Calculated properties

When a surface Ti atom (bonded to 8 Si, and to Cl and Al of the adsorbate; 0.1 Å above the adsorbate-free surface's top heavy atom) beside reacted AlCl3 (inserted into a surface bond) on bare C54-phase TiSi2(001) (adsorption density 0.64 nm⁻²) is calculated with r2SCAN ΔSCF on r2SCAN+rVV10 geometries (remark: its lab check passed, but had no case like this; the thin slab distorts; the surface is metastable, as it has a lower form; its calibration, in a metal, may not carry over; other products may be lower), the core-level Ti 2p3/2 binding energy (from the Fermi level, calibrated to one measured line) is 454.16 eV.